{"formula": "amorphous InGaZnO4 generated with a cooling rate of 270 K/ps", "case": "H atom (neighbours Zn at 1.64 Å (which has 3 O), In at 2.06 Å (5 O); nearest O at 2.58 and 2.62 Å) at interstitial H (charge -1; as H on metal; nearest metals Zn at 1.6 Å, In at 2.1 Å, Ga at 2.3 Å, Ga at 2.9 Å and Ga at 3.0 Å)", "xc": "LAK on r2SCAN geometries", "remark": "such values missed their lab check, which had only other elements; a learned potential made the glass; usually not the lowest form at this charge", "²H C_Q [MHz]": 0.060, "quadrupolar asymmetry": 0.24}
{"formula": "amorphous In-Zn-O with In:Zn = 1:3", "case": "H atom (of a hydroxyl; nearest O at 0.969 and 2.31 Å; its O has Zn at 1.98 Å (which has 4 O), Zn at 2.05 Å (4 O), Zn at 2.21 Å (4 O)) at interstitial H (charge +1; as a hydroxyl; nearest metals Zn at 2.4 Å, Zn at 2.4 Å, Zn at 2.5 Å, Zn at 2.9 Å and Zn at 2.9 Å)", "xc": "DFT-r2SCAN", "remark": "such values missed their lab check, which had only other elements; a learned potential made the glass", "²H C_Q [MHz]": 0.292, "quadrupolar asymmetry": 0.06}